1. LuHfN2 (R-3m): DFT (r2SCAN) E_f -2.09 eV per atom
2. YLaBa8N10 (P4): MACE-MPA-0 (machine-learned potential) E_f -0.23 eV per atom
3. In4BP4Sb (Imm2): r2SCAN+rVV10 (remark: doubtful: it includes the strain energy of another functional's geometry) E_f -0.03 eV per atom
4. ordered Sn0.4Ge0.6Se (Immm), +1.5% (001) biaxial strain: vdW-DF2 volume 28.6 Å³ per atom
5. C26H12S8 (P-1): rVV10 (remark: doubtful) hole effective mass (harmonic mean over directions) 1.224 mₑ
6. RuBaPF (P4/nmm), uniaxial [100] strain of -1%: DFT-PBEsol volume 18.9 Å³ per atom
7. Pb2NiSr (Cmcm): DFT-PBEsol electronic DOS in a window of about ±0.2 eV centered on the Fermi energy 0.613 states/eV per atom
8. PtNiPdSi2 (Pmc2_1), +2.4% (100) biaxial strain: SevenNet-0 (machine-learned potential) (remark: doubtful: it relaxed to a cell whose proportions differ from the given one's by over 8%) ΔE vs. the undeformed cell 11.01 meV atom⁻¹, mean in-plane stress σ_∥ (positive = tensile) 5.750 GPa
9. Ba2PtCu (R3m), -2.25% biaxial strain in the (0001) plane: HISS volume 36.6 Å³ per atom
10. AuCu3-type Al3Pu, +4.5% (001) biaxial strain: DFT-PBEsol magnetic moment per atom 0.00 μB/atom
11. Zn4AgBa5 (P4/mmm): DFT (r2SCAN) elastic stiffness coefficient c33 36.78 GPa, elastic stiffness coefficient c44 15.78 GPa, VRH Poisson's ratio 0.257, longitudinal sound velocity v_l (polycrystalline) 2.826 km/s, transverse sound velocity v_t of the polycrystalline aggregate 1.617 km/s, Debye temperature Θ_D from the average sound velocity 165.2 K
12. AgAuGa8 (C222): DFT-PBEsol volume 18.2 Å³ per atom
13. PtCa2O4 (Cmmm), at 12 gigapascals: vdW-DF2 (remark: doubtful) hole effective mass (harmonic mean over directions) 1.572 mₑ
14. PbNbNO2 (P4/mmm): mBJ calculated E_g (direct) 0.390 eV
15. Sn2HgSe3 (I4/mmm): DFT (r2SCAN) spectral reflectance at 589 nm 54.95 %, index of refraction at 589 nm 3.685, imaginary part of the refractive index at 589 nm 3.282, index of refraction at 193 nm 1.085, imaginary part of the refractive index at 193 nm 1.576
16. InSbSe2 (R-3m): vdW-DF3-opt1 volume 26.5 Å³ per atom